First-principles data

At the r2SCAN meta-GGA level, manganese-doped R3m InGaZnO4 with a dopant concentration of 1.4×10²¹ cm⁻³ (11.1% of the zinc sites) (crystalline, Ga and Zn in distinct layers, ordered neutral dopants, lattice constants fixed at pristine r2SCAN values, SOC neglected) (remark: not checked against measurements; the valence band edge is ill-defined) shows a computed centroid of the second-lowest majority-spin impurity band in the band gap, measured from the valence band maximum of 1.20 eV, a computed E − EV at the bottom of the second-lowest majority-spin in-gap impurity band of 1.13 eV, a computed upper edge of the second-lowest majority-spin in-gap impurity band relative to the VBM of 1.25 eV, an occupation of the second-lowest majority-spin in-gap impurity band of 100 %, a Mn weight of the second-lowest majority-spin in-gap impurity band of 68 % and a contribution of the neighbors of Mn to the second-lowest majority-spin impurity band in the gap of 22 %.

According to r2SCAN meta-GGA, cubic BN (F-43m) doped with Ge on 3.12% of the N sites (2.7×10²¹ cm⁻³) (neutral dopant in a 3m configuration, repeated periodically, cell clamped at the dopant-free r2SCAN lattice, SO coupling ignored) (remark: not checked against measurements; another form is close in energy, and other methods may prefer it) has a computed centroid of the second-lowest majority-spin impurity band in the band gap, measured from the valence band maximum of 1.94 eV, a computed E − EV at the bottom of the second-lowest majority-spin in-gap impurity band of 1.77 eV, a computed upper edge of the second-lowest majority-spin in-gap impurity band relative to the VBM of 2.18 eV, an occupation of the second-lowest majority-spin in-gap impurity band of 100 %, a Ge weight of the second-lowest majority-spin in-gap impurity band of 33 % and a contribution of the neighbors of Ge to the second-lowest majority-spin impurity band in the gap of 27 %.